Simulation summary

According to DFT-r2SCAN, HfZr3C2 [R-3m] (no spin) has a formation energy of -0.72 eV/atom.
At the DFT-r2SCAN level, BaCoZnAs2 [I-4m2] shows a largest atomic moment of 2.02 μB, a magnetisation of 0.00 T, a size of the spin polarisation at Fermi level of 0.00 % and a lead of parallel spins over the best other order of -163 meV per magnetic atom.
According to DFT-r2SCAN, Sr4CoN3 [C2/m] has a largest atomic moment of 2.05 μB, a magnetisation of 0.00 T, a size of the spin polarisation at Fermi level of 0.00 % and a lead of parallel spins over the best other order of -17 meV per magnetic atom.
According to DFT-r2SCAN, orthorhombic C3 F1 N1 Si4 [Pnma] has a density of 3.01 g/cm³, an energy above competing phases of 56 meV/atom and a cohesive energy of 6.11 eV/atom.
According to DFT-r2SCAN, tetragonal Be8 Fe4 Ti1 [I4/mmm] has a largest atomic moment of 2.32 μB, a magnetisation of 0.73 T, a size of the spin polarisation at Fermi level of 1 % and a lead of parallel spins over the best other order of 39 meV per magnetic atom.
At the DFT-r2SCAN level, cubic Cu1 Mn2 Ni1 Sb2 [F-43m] shows a net magnetic moment of 1.50 μB/atom.
According to DFT-r2SCAN, monoclinic Mg1 O5 Sr2 Zn2 [C2/m] has a net magnetic moment of 0.00 μB/atom.
According to DFT-r2SCAN, Sr9La6Al6Tc4O35 [Immm] has a formation energy of -3.12 eV/atom.
According to DFT-r2SCAN, tetragonal In2 Nb1 Ru1 Sn3 [P4<sub>2</sub>/mcm] has a calculated band gap of 0.00 eV.
At the DFT-r2SCAN level, orthorhombic Al1 B1 Cu4 [Aem2] (non-spin-polarized) shows a volume of 11.9 Å³/atom.
According to DFT-HSE06, orthorhombic Cs1 Ge2 K2 Li1 Si2 [P2<sub>1</sub>2<sub>1</sub>2<sub>1</sub>] has a calculated band gap of 1.96 eV.
At the r2SCAN+U+rVV10 level, triclinic Ga2 O4 Sn1 V1 [P-1] shows a formation energy of -1.88 eV/atom.
According to DFT-r2SCAN, BaNi [Cmcm] has a calculated band gap of 0.00 eV.
At the DFT-r2SCAN level, tetragonal Al4 Fe1 Os2 Ru3 [P4/mmm] shows a largest atomic moment of 2.81 μB, a magnetisation of 0.00 T, a size of the spin polarisation at Fermi level of 0.00 % and a lead of parallel spins over the best other order of -88 meV per magnetic atom.
At the r2SCAN+DMFT at 600 K, paramagnetic level, trigonal Ca1 F6 Mn2 [P-3m1] (double counting: following, bands: r2scan, kelvin: 600) shows a gap of the paramagnet by DMFT of 7.1 eV, a paramagnet's largest lasting local moment along one axis by DMFT of 4.93 μB and a largest instantaneous local moment along one axis by DMFT of 4.94 μB.
According to r2SCAN+rVV10, orthorhombic O3 Sc1 Y1 [Ibca] has a net magnetic moment of 0.00 μB/atom.
According to r2SCAN+rVV10, Y2Pt2Te5 [P-1] has a formation energy of -1.01 eV/atom.
According to r2SCAN+rVV10, AuSiNS [Pccn] has a net magnetic moment of 0.00 μB/atom.
At the DFT-r2SCAN level, triclinic Co1 F1 Mn8 Ni6 O23 [P1] shows a largest atomic moment of 2.41 μB, a magnetisation of 0.19 T and a lead of parallel spins over the best other order of -95 meV per magnetic atom.
According to DFT-r2SCAN, the (001) face of L10 FeNi has a surface energy of 2.64 J/m2.
According to DFT-r2SCAN, orthorhombic Al2 As2 Ga1 Li1 Se2 [Pmc2<sub>1</sub>] has a bulk modulus of 53 GPa.
At the DFT-r2SCAN level, trigonal Mn2 N2 Ra1 [P-3m1] shows a largest atomic moment of 3.40 μB, a magnetisation of 0.00 T, a size of the spin polarisation at Fermi level of 0.00 % and a lead of parallel spins over the best other order of -481 meV per magnetic atom.
According to r2SCAN+DMFT at 600 K, LiNbO3-type PbNiO<sub>3</sub> (double counting: following, bands: r2scan, kelvin: 600) has a magnetic ions' share of the states at the poorer edge of the gap by DMFT, taken as 0 if there is no gap or a wide band sets it of 0.00 %.
According to DFT-r2SCAN, tetragonal K2 O1 Pr2 Sb2 [I4/mmm] (remark: 4f moments left out) has a net magnetic moment of 0.00 μB/atom.